Simulation summary

Compound & Space group & System & Method & Remark & Result \\
\hline
tetragonal Hf2Ge & I4/mcm & Bi-for-Hf substitution, site fraction 1/16 & GGA-PBEsol & - & density of states within about 0.4 eV of the Fermi level 0.450 states/eV per atom \\
tetragonal RuIr3 & P4/mmm & Au-for-Ir substitution (next to 8 Ir and 4 Ru), site fraction 1/24 & GGA-PBEsol & - & density of states within about 0.4 eV of the Fermi level 0.918 states/eV per atom \\
tetragonal CaFeCoC2 & I-4m2 & - & WC & - & density of states within about 0.4 eV of the Fermi level 0.416 states/eV per atom \\
HfZrSe2Te2 & P3m1 & neutral Te-on-Se antisite (site 2 of 4), 48-atom cell & r²SCAN-L & - & density of states within about 0.4 eV of the Fermi level 0.215 states/eV per atom \\
trigonal TiMoCN & P3 & - & HSE & - & density of states within about 0.4 eV of the Fermi level 0.283 states/eV per atom \\
orthorhombic Rh2InP & Pmmn & - & r²SCAN & - & density of states within about 0.4 eV of the Fermi level 0.311 states/eV per atom \\
Sc4AuGa3 & P4/mmm & neutral Au-on-Ga antisite (site 1 of 2), 32-atom cell & HSE & - & density of states within about 0.4 eV of the Fermi level 0.401 states/eV per atom \\
TaSe3 & P21/m & Cu substituting for Ta (site 2 of 2), 1 in 8 & HSE & - & density of states within about 0.4 eV of the Fermi level 0.111 states/eV per atom \\
monoclinic TiMo3S7Se & Pm & neutral S vacancy (site 4 of 7), simulation box of 24 atoms & r²SCAN+D3(BJ) & - & density of states within about 0.4 eV of the Fermi level 0.168 states/eV per atom \\
HfTi2C3 & I4/mmm & neutral C vacancy (next to 4 Hf and 2 Ti), 30-atom cell & r²SCAN+D3(BJ)+SOC & - & density of states within about 0.4 eV of the Fermi level 0.167 states/eV per atom \\
monoclinic La5Ga2 & C2/c & - & HSE & - & density of states within about 0.4 eV of the Fermi level 0.895 states/eV per atom \\
Sc4Pt2PdAg & R-3m & neutral Sc vacancy (8-fold site), 32-atom cell & BEEF-vdW & - & density of states within about 0.4 eV of the Fermi level 0.715 states/eV per atom \\
hexagonal Zr5Sn3Si & P6_3/mcm & In-for-Sn substitution, site fraction 1/12 & GGA-PBEsol & - & density of states within about 0.4 eV of the Fermi level 0.626 states/eV per atom \\
Mg3CoAu2 & P4/mmm & - & MVS & doubtful: the average over energy may be far from the value at the Fermi level itself, and can even change the other way & density of states within about 0.4 eV of the Fermi level 0.665 states/eV per atom \\
tetragonal ordered Ta5Ge2.5Si0.5 & I422 & - & WC & - & density of states within about 0.4 eV of the Fermi level 0.401 states/eV per atom \\
orthorhombic RhPd2Cu5 & Fmmm & - & LDA & - & density of states within about 0.4 eV of the Fermi level 0.903 states/eV per atom \\
trigonal Pd2PTe3 & P-3m1 & - & r²SCAN+D3(BJ)-ATM & - & density of states within about 0.4 eV of the Fermi level 0.399 states/eV per atom \\
Ti2InN & R-3m & Sn substituting for In, 1 in 7 & LDA & - & density of states within about 0.4 eV of the Fermi level 0.605 states/eV per atom \\
Hf2NiSi2 & P4/mbm & - & r²SCAN & - & density of states within about 0.4 eV of the Fermi level 0.354 states/eV per atom; shear modulus (Hill average) 102.1 GPa; Young's modulus (Hill average) 255.0 GPa; elastic constant C11 258.4 GPa; elastic constant C12 113.8 GPa; elastic constant C13 126.5 GPa \\
tetragonal Sr2CaLaIr & P4/mmm & Ni-for-Ir substitution, site fraction 1/6 & r²SCAN & - & density of states within about 0.4 eV of the Fermi level 0.776 states/eV per atom \\
CaCu5-type YCo5 & - & Cu-for-Co substitution (6-fold site), 6.67% Cu-doped & GGA-PBEsol & - & density of states within about 0.4 eV of the Fermi level 1.353 states/eV per atom; spin polarisation near the Fermi level -64.06 %; net spin moment of the cell 18.71 μB; largest spin moment on one atom 1.474 μB \\
trigonal ScZrSnC & P-3m1 & neutral C vacancy (next to 6 Zr), simulation box of 32 atoms & GGA-PBEsol & - & density of states within about 0.4 eV of the Fermi level 0.469 states/eV per atom \\
RhPt2 & I4/mmm & - & rev-vdW-DF2 & - & density of states within about 0.4 eV of the Fermi level 1.619 states/eV per atom \\
TiAgZnIn & P4mm & Sn substituting for In, 1 in 8 & r²SCAN+D3(BJ)-ATM & - & density of states within about 0.4 eV of the Fermi level 0.514 states/eV per atom \\
tetragonal NiAgAl2 & P4/mmm & - & r²SCAN+rVV10 & - & density of states within about 0.4 eV of the Fermi level 0.259 states/eV per atom \\
Heusler NbRu2Al & - & Sb-for-Ru substitution, 12.5% Sb-doped & SCAN & - & density of states within about 0.4 eV of the Fermi level 0.650 states/eV per atom \\
hexagonal LaAg3Al2 & P6/mmm & Au-for-Ag substitution, 11.1% Au-doped & HSE & - & density of states within about 0.4 eV of the Fermi level 0.442 states/eV per atom \\
C15 YbPt2 & - & - & r²SCAN+SOC & - & density of states within about 0.4 eV of the Fermi level 3.530 states/eV per atom \\
orthorhombic Co2InAg3Cu4 & Amm2 & - & TM & - & density of states within about 0.4 eV of the Fermi level 0.500 states/eV per atom; spin polarisation near the Fermi level -34.24 %; largest spin moment on one atom 1.590 μB \\
La2Au3Zn6 & P31m & neutral La vacancy, 33-atom cell & r²SCAN & - & density of states within about 0.4 eV of the Fermi level 0.526 states/eV per atom \\
monoclinic Sc4GeAsTe2 & P2/m & neutral Ge antisite on the Sc site (next to 1 As, 2 Ge and 3 Te), simulation box of 32 atoms & r²SCAN & - & density of states within about 0.4 eV of the Fermi level 0.294 states/eV per atom \\
hexagonal ScZn2 & P6_3/mmc & - & HSE & - & density of states within about 0.4 eV of the Fermi level 0.581 states/eV per atom \\